DFT results

RPBE//rev-vdW-DF2 predicts that CH2CH(O)CH2NC on Ni-terminated δ-Ni2Si(100), indexed with b < a < c (remark: the same calculation in rev-vdW-DF2 missed its lab check) has a formation energy (against CH4(g), NH3(g), H2O(g) and H2(g)) of 6.53 eV.

DD-r²SCAN gives P(Si) in 4H-SiC (global-minimum configuration found for each charge state) (remark: not checked against measurements) a lowest principal value of the elastic dipole (positive if it expands the crystal) (charge +1, Fermi level at the valence band top) of -6.7 eV, a middle principal value of the elastic dipole (positive if it expands the crystal) (charge +1, Fermi level at the valence band top) of -2.4 eV and a highest principal value of the elastic dipole (positive if it expands the crystal) (charge +1, Fermi level at the valence band top) of -2.4 eV.

r²SCAN+rVV10 gives tetragonal (P42/nmc) HfO2 with Y on 6.25% of the cation sites and F on 3.12% of the anion sites (stress-free, one quasi-random Hf30Y2O62F2 cell) (remark: not checked against measurements; the tetragonal cell is distorted, and is tetragonal only on average; the cell is held, and may deform if free; the atoms moved further after the cell was relaxed, which leaves some stress) a mean optical permittivity of 4.63.

rev-vdW-DF2//r²SCAN+rVV10 predicts that Zr(NMe2)4 adsorbed on hydroxylated monoclinic ZrO2(-111), with 4.5 bridging OH per nm² (molecular adsorption, coverage 0.75 nm⁻²) (remark: not checked against measurements; a bond of the surface opens) has an adsorption energy (negative if bound) of -2.44 eV.

r²SCAN+rVV10 gives HfF4 on a Si(100)-(2×1) slab whose dimers each hold one OH and one H, with all OH on the same side of the row (molecular adsorption, coverage 0.85 nm⁻²) a shortest bond from adsorbate Hf to surface O of 2.35 Å and a largest change in Hf-F bond length on adsorption of 0.076 Å.

HSE06-D3(BJ)//r²SCAN+rVV10 predicts that the etch step (*O)2SiF2 + HF(g) + HF(g) → (*O)SiF3 + *OH + HF(g) (HF breaking the Si-O back bond, with a second HF as the proton's relay) on SiO2(0001) (α-quartz) with a surface hydroxyl density of 9.7 nm⁻² in the form of geminal silanols (1.44 nm^2 surface supercell) (remark: not checked against measurements) has a co-adsorption energy of both molecules before reaction (negative if bound) of -1.10 eV, a reaction energy (from the separated reactants to the separated products) of 0.09 eV, a reaction energy (from the separated reactants to the separated products, at the best site found) of -0.27 eV and a reaction energy (from the separated reactants to the adsorbed products, before desorption) of -0.23 eV.

rev-vdW-DF2 predicts that the reaction NH* + O* → OH* + N* on Ru(10-11) has a N-H distance in the transition state (breaking bond) of 1.25 Å, a H-O distance in the transition state (forming bond) of 1.31 Å, a magnitude of the transition state's imaginary frequency (rigid slab) of 1445 cm-1, a net Bader charge on the adsorbate in the transition state of -1.37 e and a zero-point correction to the forward barrier of -0.13 eV.

r²SCAN+rVV10 predicts that an O dangling bond (one Hf back-bond) near the a-HfO2/1L-WSe2 interface (1.2 Å into the amorphous HfO2 from interface 1, total charge 0, reaction: O-H + H′2 → O-H′ + HH′) (remark: one path at one site in one model; more than one step, with one saddle converged; only H's modes are counted; not checked against measurements) has a zero-point correction to the forward barrier (with hydrogen) of 0.077 eV, a zero-point correction to the forward barrier (with deuterium) of 0.055 eV, a zero-point correction to the reverse barrier (with hydrogen) of 0.076 eV, a zero-point correction to the reverse barrier (with deuterium) of 0.054 eV, a zero-point correction to the reaction energy (with hydrogen) of 0.001 eV and a zero-point correction to the reaction energy (with deuterium) of 0.000 eV.

GGA-PBEsol gives the Σ11 (113)[1-10] symmetric tilt grain boundary in fluorite CoSi2 (remark: not checked against measurements; may include another fault beside the boundary; a lower structure may exist) a work of separation of 3.49 J/m².

PBEsol ΔSCF on r²SCAN+rVV10 geometries gives an F atom (bonded to Si of the surface; accepting an H bond from N) of reacted XeF2 (split into Xe (with no bond to the surface), F (with no bond to the surface) and F (on Si)) on β-Si3N4(0001) slab terminated by 6.0 NH2 and 6.0 NH per square nanometer of surface (adsorbed at an areal density of 0.67/nm²) (remark: not checked against measurements; other products may be lower) a core-level F 1s binding-energy shift (relative to F bonded to Xe in gaseous XeF2) of -1.84 eV.

r²SCAN+rVV10 predicts that the reaction OH* + MeSO3H → O3SMe* + H2O (surface group's replacement) on α-Al2O3(0001), hydroxylated, 15.3 bridging OH groups/nm² (periodic surface cell, 1.37 nm²) has a length of the new Al-O bond in the product of 1.94 Å.

RPBE//r²SCAN+rVV10 predicts that the ligand transfer F* + Al(CH3)3 → CH3* + AlF(CH3)2, which hands CH3 to a top Hf atom (originally bonded to 5 F and 1 O) on amorphous HfO2 with 6.7 F per nm² (1.19 nm² cell) (remark: r2SCAN+rVV10 missed its lab check on barriers; a higher saddle may lie on the way; a lower path may exist; one patch of a glass that a learned potential made; the surface is metastable, as it has a lower form) has an activation barrier (from the adsorbed state) of 1.21 eV, a transition-state energy (relative to the separated reactants) of 0.91 eV, a reverse barrier (from the adsorbed products) of 1.39 eV and an overall barrier (largest rise from any state to a later one, desorption included) of 1.21 eV.

HSE06 ΔSCF on r²SCAN geometries gives a metal with a share of the trapped electrons at an O vacancy holding one H (charge -1; with two electrons trapped on metals) in amorphous ternary oxide containing gallium and zinc in a mole ratio of 1 to 2 (remark: not checked against measurements; a learned potential made the glass; without the cell's charged background, about 0.2 eV higher per unit of positive charge; some sites may ionize in a larger cell; some sites include a lasting rearrangement of the glass; most sites are probably less stable than at charge +1) a core-level Zn 2p binding-energy shift (relative to its element's mean in the defect-free film, mean over 6 sites where that is Zn) of -0.17 eV, a core-level Zn 2p binding-energy shift (relative to its element's mean in the defect-free film, lowest of 6 sites where that is Zn) of -0.71 eV and a core-level Zn 2p binding-energy shift (relative to its element's mean in the defect-free film, highest of 6 sites where that is Zn) of 0.46 eV.

LC-ωPBE-D3(BJ)/SMD//B3LYP-D4 predicts that the aqueous cleavage of the Zn-O bond of Zn(OH)(H2O)2-OSn(OH)3 (a cluster model of an oxide of In, Ga, Zn or Sn, such as IGZO or ITO) by oxalic acid (explicit solvation by 3 further H2O, 1 mol dm⁻³ etchant, mechanism in which the metal first coordinates the new ligand) (remark: this method missed its lab check; includes the metal's uptake of water; the metal may hold too few waters; forms with a further bridge, which can be much lower, were left out) has a Gibbs energy of the reactant complex relative to the separated reactants (25 °C) of -121.3 kJ/mol, a Gibbs energy of the first transition state relative to the separated reactants (Zn-O forms, 25 °C) of -107.6 kJ/mol, a Gibbs energy of the first intermediate relative to the separated reactants (with the bond whole and a new group other than water on the metal, 25 °C) of -138.8 kJ/mol, a Gibbs energy of the second intermediate relative to the separated reactants (with the bond whole and a new group other than water on the metal, 25 °C) of -130.3 kJ/mol, a Gibbs energy of the third transition state relative to the separated reactants (Zn-O breaks, 25 °C) of -111.6 kJ/mol and a Gibbs energy of the product complex relative to the separated reactants (25 °C) of -120.1 kJ/mol.

B2GP-PLYP-D3(BJ)//ωB97X-D3(BJ) gives the gas-phase ion-pair formation e⁻ + GeMe3(acac) → GeMe2(acac)⁺ + CH3⁻ + e⁻ (acac: acetylacetonato) (remark: not checked against measurements) a thermochemical threshold energy at 0 K of 7.54 eV.

scalar-relativistic r²SCAN gives a single gas-phase pair of neutral Ca and Ta atoms (interaction energy as a fraction of the bare internuclear repulsion, lowest state identified) (remark: not checked against measurements) a screening function (0.3 Å apart) of 0.119, a screening function (0.35 Å apart) of 0.0925, a screening function (0.4 Å apart) of 0.0726, a screening function (0.45 Å apart) of 0.0570, a screening function (0.5 Å apart) of 0.0453 and a screening function (0.6 Å apart) of 0.0299.

GGA-PBEsol predicts that rutile-phase TiO2 containing 2 Al in place of Ti and 1 vacant O site per 16 formula units (lowest-energy configuration found, (101) film under -2% biaxial strain, space group P1, ideal rutile axes, single domain, 0 K, constant strain) (remark: the same calculation in r2SCAN+rVV10 missed its lab check; the rutile cell can't hold a distortion that may lower it; a very soft mode makes the permittivity uncertain normal to the film; functionals disagree over twofold along one direction; for one orientation of the dopants; the cell is polar, so this may be a frozen ferroelectric's response; undoped rutile TiO2 comes out much too soft) has a mean static permittivity of 313, a static permittivity normal to the film of 660, a static permittivity along a of 106, a static permittivity along b of 91.0 and a static permittivity along c of 740.

HSE06 on r²SCAN geometries predicts that an O atom (bonded to 1 In and 2 Ga; 3.50 Å from the defect) at an O vacancy holding two H (charge 0; as two H on metals; the missing O was bonded to 2 In and 1 Zn; nearest metals In at 2.0 Å, In at 2.1 Å, Zn at 2.2 Å, Ga at 2.9 Å and Zn at 3.3 Å) in amorphous InGaZnO4 generated with a cooling rate of 3 K/ps (remark: such values missed their lab check; a learned potential made the glass) has a quadrupole coupling C_Q of ¹⁷O of 5.31 MHz.

GGA-PBEsol gives Ru at the Σ3 (111)[1-10] symmetric tilt grain boundary in fcc Rh (one solute atom per 0.75 nm²) (remark: only its sign in r2SCAN was checked against measurements) a Rice-Wang change in the work of separation per solute atom (negative if embrittling) (solute left where the cleavage finds it) of 0.30 eV.

HSE06 on r²SCAN geometries gives an O atom (bonded to 2 In, 1 Ga and 1 Zn; to 1 In, 1 Ga and 1 Zn without the defect; 2.74 Å from the defect) at an O vacancy (charge 0; the missing O was bonded to 2 In, 1 Ga and 1 Zn; nearest metals In at 1.4 Å, Ga at 1.7 Å, Zn at 2.5 Å, In at 2.5 Å and In at 3.7 Å) in amorphous InGaZnO_x (In/Ga/Zn molar ratio 3/1/1) (remark: such values missed their lab check; a learned potential made the glass; the sign means little, as η is near 1) a quadrupole coupling C_Q of ¹⁷O of 4.02 MHz.

rev-vdW-DF2 gives one Sc atom on free-standing monolayer 1H-TaS2 with one S vacancy in the upper face (where it lands from below) a Bader charge of Sc of 1.57 e, a Hirshfeld moment of Sc of 0.00 μB, a net spin moment of 0 μB, a shortest Sc-S distance of 2.32 Å and a shortest Sc-Ta distance of 3.26 Å.

RPBE//rev-vdW-DF2 predicts that CH2CCH* on Al-terminated θ-CuAl2(001) (remark: the same calculation in rev-vdW-DF2 missed its lab check) has a formation energy (against CH4(g) and H2(g)) of 3.74 eV.

rev-vdW-DF2 gives BH3(ads) on F-precovered Mo(110) with an F areal density of 10.7 × 10^14 cm⁻² (cell cross-section 1.12 nm^2) (remark: the layer rearranges into a higher form than its reference, and a lower one may exist; the layer has a lower arrangement that the search missed) a shortest bond from adsorbate B to surface Mo of 2.32 Å, a shortest bond from adsorbate H to surface Mo of 1.92 Å and a longest B-H bond length within the adsorbate of 1.32 Å.

ωB97X-D3(BJ) predicts that gaseous WCl(OH) (name: chloro(hydroxo)tungsten) (remark: a ground state's spin is unsure) has a Hirshfeld charge on the W atom of 0.21 e, a Hirshfeld charge on the Cl atom of -0.14 e, a Hirshfeld charge on the hydroxo ligand of -0.06 e, a Hirshfeld spin population on the W atom of 2.02, a Hirshfeld spin population on the Cl atom of 0.00 and a Hirshfeld spin population on the hydroxo ligand of -0.01.

ωB97M-V//r²SCAN+rVV10 predicts that atomic H adsorbed on Ge(100)-(2×1), with one OH and one H on each dimer, and every OH on the same side of the row (coverage 0.78 per nm²) (remark: not checked against measurements; at best metastable, as a reacted form is lower in r2SCAN+rVV10; a bond of the surface opens) has an adsorption energy (negative if bound) of -1.51 eV and an adsorption energy (against half a free H2 molecule) of 0.84 eV.

harmonic transition-state theory on rev-vdW-DF2 gives the O*-assisted transformation of Ir(acac)3* into Ir(CH3C(O)CC(CH3)O)(acac)2* and OH* on Ir(211) (acac: acetylacetonate) (remark: this method missed its lab check on barriers) a log10 of the forward rate constant in s⁻¹ (200 °C, per site at unit coverages) of 1.6, a log10 of the forward rate constant in s⁻¹ (300 °C, per site at unit coverages) of 3.6, a log10 of the forward rate constant in s⁻¹ (400 °C, per site at unit coverages) of 5.0 and a log10 of the backward rate constant in s⁻¹ (300 °C, per site at unit coverages) of -8.3.

r²SCAN on r²SCAN+rVV10 geometries predicts that a surface Ti atom (bonded to 5 N, and to Cl of the adsorbate; level with the adsorbate-free surface's top heavy atom; one of 4 alike) beside intact adsorbed MoCl5 on bare TiN (100) substrate (adsorbed at an areal density of 0.86/nm²) (remark: may be in another magnetic state) has a Bader charge of Ti (ground state) of 1.87 e and a local spin moment of Ti (ground state) of 0.01 μB.

r2SCAN meta-GGA gives Lu2AlSi2 [Immm, orthorhombic] (structure optimized with r2SCAN, axes chosen so that c > b > a) a mean Fermi velocity of 6.28 ×10⁵ m/s.

HSE06-D3(BJ)//r²SCAN+rVV10 predicts that the etch step *GeF2 + HF(g) → *GeF2-F + H (on 1 O) (HF splitting its H-F bond) on fluorinated rutile GeO2(110), with 5.6 terminal F and 5.6 bridging F per nm² (at a site with one Ge that starts bonded to O at 1.84, O at 1.84, O at 1.86, O at 1.86, F at 1.92 and F at 1.92 Å, 1.07 nm² cell) (remark: other bonds change too; sensitive to the slab's thickness) has a theoretical gap of the thin slab with its surface states (at the transition state) of 4.10 eV.

B2GP-PLYP-D3(BJ)//ωB97X-D3(BJ) gives the gas-phase dissociative electron attachment e⁻ + CH2I2 → CH2I⁻ + I (remark: not checked against measurements) a thermochemical threshold energy at 0 K of 1.11 eV.

HSE06 hybrid DFT gives P(i) in cubic CdS [F-43m, cubic] (remark: a lower state may be missing; a further charge may be stable; the guest may have taken a host atom's site; this method missed its lab check) a lowest stable charge of -1 e.

HSE06 hybrid DFT predicts that a regular Si-Si bond with added F near the interface of nitrided SiO2 on Si(001) (1.2 Å into the Si from interface 1) (remark: one site in one model; this method missed its lab check) has a transition level above valence band of Si (+1/-1) of 0.87 eV.